- TiMo₃Te₈ [Pmm2], Sb_Te center (site 3 of 4), 1 in 16: DFT-r2SCAN (remark: doubtful: it includes the strain energy of another functional's geometry) substitution energy 1.3 eV
- V4Pd [Fmmm], (010) surface, 4.2 Å film: DFT-PBEsol work function 4.8 eV
- SrFeO₂Cl [C2/m], (100) face, 9.5 Å film: DFT-r2SCAN (remark: not the ground state) ionization potential 5.1 eV
- Sc₄S [R-3m], (10-11) face, 11.7 Å film: DFT-r2SCAN work function 2.8 eV
- Ca₂Pd₂In [C2/c]: DFT-PBEsol elastic Debye temperature 248.0 K
- HfZr₉Ga₆O₂ [Amm2], close pair: DFT-HSE06 (remark: doubtful: it includes the strain energy of another functional's geometry) interaction energy of the pair (negative for attraction) -0.002 eV
- MgTi₅Ni₆ [C2/m], neutral V_Ti center (site 1 of 3), 24-atom cell, from the pure elements: DFT-PBEsol formation energy 0.9 eV
- ZrTl₂Ga [Fmmm]: DFT-PBEsol lattice constant a 5.868 Å, lattice constant b 5.883 Å, lattice constant c 9.862 Å, density 11.12 g/cm³, mean distance to the nearest neighbour 2.934 Å, mean distance from Zr to its 12 nearest neighbours 3.128 Å